Simulation summary

With PBEsol on r²SCAN+rVV10 geometries, we obtain for a free-standing (010) film of 5 cation layers cut from θ (C2/m) Al2O3 (indexed on a 11.8 × 2.9 × 5.6 Å cell, bare) (remark: not checked against measurements; it may have no barrier to the lower form; only metastable) a surface energy γ (mean of both faces) of 2.1 J/m^2, an energy relative to the bulk α (corundum, R-3c) phase of 953.5 meV per cation and an absolute difference in E_vac between the top and bottom surfaces of 0.88 eV.
With a collision-limit estimate on PBE0-D3(BJ), we obtain for the gas-phase reaction ZrCl3(hfac) → ZrCl3 + hfac (hfac: hexafluoroacetylacetonato) (remark: not checked against measurements) an upper limit of log10 k∞ (k∞ in s⁻¹) at 200 °C of -32.8, an upper limit of log10 k∞ (k∞ in s⁻¹) at 300 °C of -23.5 and an upper limit of log10 k∞ (k∞ in s⁻¹) at 400 °C of -16.9.
With r²SCAN+rVV10//rev-vdW-DF2, we obtain for N2H4 coadsorbed with acac on Ru(0001) (acac preadsorbed at 2.5 nm⁻²) (1.59 nm² cell, acac: acetylacetonate) (remark: the same calculation in rev-vdW-DF2 missed its lab check on clean surfaces; the clean surface's cell may differ in width) a shift in adsorption energy vs. the clean surface (positive if weaker) of -0.48 eV.
Calculations on a Si monovacancy paired with F at the O position in α-quartz silicon(IV) oxide (charge -2, spin 1/2, about C1 symmetry, nucleus: Si with 4 O at 1.60 to 1.65 Å, 1.6 Å from the atom with the most spin) with PBEsol on HSE06 geometries (remark: HSE06, which gave the structure, may spread the hole too far; the isotropic part lacks core polarization) yield a Si-29 contact hyperfine constant of 29.1 MHz and an anisotropic ²⁹Si hyperfine constant b (A∥ = a + 2b) of -1.95 MHz.
With rev-vdW-DF2 on r²SCAN+rVV10 geometries, we obtain for the reaction B-N + H2 → B-H + H-N of one molecule with one B-N bond in amorphous sp²-bonded BN (at the bond with the lowest transition state found) (remark: barely checked against measurements; the glass is a bond-switching model; probably about 0.2 eV too low, to judge by coupled cluster on molecules; the H passes by way of another atom) a barrier to reaction from the molecule's energetically most favourable state beside the bond of 0.37 eV.
Calculations on CoSi2 (cobalt disilicide) [Fm-3m] (fluorite structure, uniaxial tension along [100], all other stress components relaxed) with DFT-r2SCAN (remark: run without spin, though a magnetic state lies lower at the highest stress) yield a strain perpendicular to both the pulling direction and [010] at 1% axial extension of -0.4 %, a strain perpendicular to both the pulling direction and [010] at 2.5% axial extension of -0.9 %, a strain perpendicular to both the pulling direction and [010] at 5% axial extension of -1.8 %, a strain perpendicular to both the pulling direction and [010] at 7.5% axial extension of -2.7 %, a strain perpendicular to both the pulling direction and [010] at 10% axial extension of -3.4 % and a strain perpendicular to both the pulling direction and [010] at 12.5% axial extension of -4.2 %.
Calculations on a C atom (in C9H21O3Ti; bonded to 3 H and C; one of 6 alike) of the adsorbed product of the step O-H* + Ti(OiPr)4 → O-Ti(OiPr)3* + iPrOH on hydroxylated anatase TiO2(001), with 4.7 terminal OH per nm² (coverage 0.78 per nm²) with HSE06 ΔSCF on r²SCAN+rVV10 geometries (remark: not checked against measurements; the real surface's full reconstruction is left out; the product may have lower forms) yield a core-level C 1s binding-energy shift (relative to C bonded to 3 H and C in gaseous Ti(OiPr)4) of -0.47 eV.
Calculations on the reaction Si-F + HF → Si-F + HF of one molecule with one Si-F bond in amorphous Si36F8O68 representing fluorosilicate glass (SiOF) with 7 at.% F (at one 1.59 Å bond picked for a low product, with the attacked Si bonded to 1 F and 3 O, and the leaving F to 1 Si, before the molecule comes) with r²SCAN+rVV10 (remark: the glass is a bond-switching model) yield an atoms-in-molecules (AIM) charge on the Si undergoing attack of 3.27 e and a Bader charge of the leaving fluorine of -0.85 e.
With r²SCAN+rVV10, we obtain for Ir2 cluster adsorbed on monolayer MoTe2 (adsorbed without reacting with the surface) (remark: this method missed its lab check; rests on an intact structure that is metastable against reacting with the surface) an energy of the heaped or upright form less the flat-lying form of 0.14 eV.
With one-shot HSE06 on r²SCAN+rVV10 orbitals and geometries, we obtain for a free-standing (001) film of 4 cation layers cut from polar orthorhombic (Pca21) ZrO2 (polar axis c, 1×2 cell, with 1 × (O²⁻ added on the positive face and O²⁻ taken off on the negative face) per 53 Å² cell) (remark: this method missed its lab check; it may have no barrier to the lower form; only metastable; the k-mesh can miss a band edge) an IE from the bulk valence band edge (P⁺ face) of 7.81 eV and an ionisation energy from the bulk band edge (polarisation's negative face) of 8.67 eV.
Calculations on an O atom (neighbours Ga at 1.88 Å (which has 4 O), Zn at 1.93 Å (4 O), Zn at 1.96 Å (4 O)) in In-Ga-Zn oxide (amorphous, 1:3:6 metal atomic ratio) (defect-free, melt-quenched sample 3, broadened by 1 eV, energy scale aligned to the experimental peak of ZnO) with LAK with a full core hole on r²SCAN geometries (remark: such values missed their lab check; a learned potential made the glass) yield an oxygen K-edge photoabsorption onset (defined by σ reaching 0.25 Mb) of 532.32 eV, a normalized first moment of the O K-edge XAS spectrum over 528–548 eV of 538.23 eV and an energy of the absorption maximum in the single-peaked O K-edge spectrum of 535.2 eV.
Calculations on interstitial H atom in the vicinity of the a-Al2O3/a-In3GaZn2O8 interface (depth of 5.8 Å in amorphous Al2O3 from interface 1, 1 O neighbor(s) in charge state +1, 2 Al neighbor(s) in charge state -1, E_F = E_VBM of a-In3GaZn2O8, referenced to molecular H2) with DFT-r2SCAN (remark: one site in one model; its depth differs with its charge; not checked against measurements) yield a ΔH_f (q = +1) of -1.67 eV and a ΔH_f (q = -1) of 3.55 eV.